Calculated properties

baddeleyite (zirconia), O–Ti defect pair (O_{i}–Ti_{Zr}), charge -1, spin 1/2, about C1 symmetry, nucleus: O with 3 Zr at 2.06 to 2.12 Å, 4.46 Å from the atom with the most spin | HSE06 (remark: this charge is never the stable one) | isotropic hyperfine parameter a for ¹⁷O: -5.27 MHz | ¹⁷O anisotropic HFCC A_aniso (A∥ = A_iso + 2A_aniso): -3.14 MHz | oxygen-17 quadrupole coupling constant (QCC): -0.81 MHz | ηQ: 0.67 | integrated spin magnetization in the atom's Voronoi volume: 0.017 electrons | s-projected spin magnetization within the atom's PAW sphere: 0.001 electrons
monoclinic hafnium oxide in P2_1/c, Sr–S defect pair (Sr_{Hf}–S_{O}), charge +1, spin 1/2, on the O site with 3 Hf at a mean 2.08 Å, about C1 symmetry, nucleus: O with 1 S at 1.66 Å, 2 Hf at 2.19 to 2.25 Å and 1 Sr at 2.46 Å, 1.66 Å from the atom with the most spin | r2SCAN on HSE06 geometries (remark: this charge is never the stable one; in a test radical the isotropic part was over 25% off the all-electron value) | isotropic hyperfine parameter a for ¹⁷O: -32.3 MHz | ¹⁷O anisotropic HFCC A_aniso (A∥ = A_iso + 2A_aniso): -24.6 MHz
alpha-alumina, Cl–Cl defect pair (Cl_{O}–Cl_{O}), charge +1, spin 1/2, about C1 symmetry, nucleus: O with 4 Al at 1.84 to 1.97 Å, 2.6 Å from the atom with the most spin | PBEsol on HSE06 geometries (remark: this charge is never the stable one) | isotropic hyperfine parameter a for ¹⁷O: -129 MHz | ¹⁷O anisotropic HFCC A_aniso (A∥ = A_iso + 2A_aniso): -11.0 MHz | oxygen-17 quadrupole coupling constant (QCC): 1.79 MHz | integrated spin magnetization in the atom's Voronoi volume: 0.094 electrons
HZO (HfZrO4) in Pc, vacancy–W defect pair (V_{Zr}–W_{Hf}), polar orthorhombic phase, Hf and Zr in alternate (001) planes, charge -3, spin 1/2, about C1 symmetry, nucleus: O with 1 W at 2.06 Å, 1 Hf at 2.07 Å and 1 Zr at 2.16 Å, 2.06 Å from the atom with the most spin | DD-PBE0 on HSE06 geometries | isotropic hyperfine parameter a for ¹⁷O: -2.54 MHz | ¹⁷O anisotropic HFCC A_aniso (A∥ = A_iso + 2A_aniso): -5.25 MHz | oxygen-17 quadrupole coupling constant (QCC): 2.81 MHz | integrated spin magnetization in the atom's Voronoi volume: 0.044 electrons
β-gallium oxide, Hf–Fe defect pair (Hf_{Ga}–Fe_{Ga}), charge +1, spin 5/2, on the Ga site with 6 O at a mean 2.00 Å and the Ga site with 6 O at a mean 2.00 Å, about C1 symmetry, nucleus: O with 2 Ga at 1.84 to 1.95 Å and 1 Fe at 1.92 Å, 1.92 Å from the atom with the most spin | DD-PBE0 on HSE06 geometries | isotropic hyperfine parameter a for ¹⁷O: -14.0 MHz | ¹⁷O anisotropic HFCC A_aniso (A∥ = A_iso + 2A_aniso): -2.65 MHz | oxygen-17 quadrupole coupling constant (QCC): 4.18 MHz | integrated spin magnetization in the atom's Voronoi volume: 0.155 electrons
rutile germanium dioxide in P4_2/mnm, N–N defect pair (N_{O}–N_{O}), charge -1, spin 1/2, about C1 symmetry, nucleus: O with 3 Ge at 1.87 to 1.93 Å, 2.68 Å from the atom with the most spin | r2SCAN on HSE06 geometries (remark: in a test radical the isotropic part was over 25% off the all-electron value) | isotropic hyperfine parameter a for ¹⁷O: -7.39 MHz | ¹⁷O anisotropic HFCC A_aniso (A∥ = A_iso + 2A_aniso): -3.76 MHz